- low-density a-InGaZnO$_4$ (ρ = 5.24 g/cm³), Ga atom (bonded to 4 O; 2.53 Å from the defect) at an O vacancy holding one H (charge -1; as H on metal; the missing O was bonded to 2 Ga and 1 Zn; nearest metals Ga at 1.4 Å, Ga at 1.4 Å, Zn at 1.9 Å, Ga at 3.8 Å and In at 3.8 Å): r2SCAN (remark: not checked against measurements; a learned potential made the glass; metals trap two of the electrons, and in HSE06 such forms are almost never as stable as charge +1; without the cell's charged background, about 0.2 eV higher per unit of positive charge; with the core hole its sign may differ) initial-state Ga 1s core-level shift (CLS) from the mean Ga binding energy in the defect-free film -0.05 eV, initial-state contribution to the Ga 1s binding energy shift, referenced to the same atom with no defect present -0.07 eV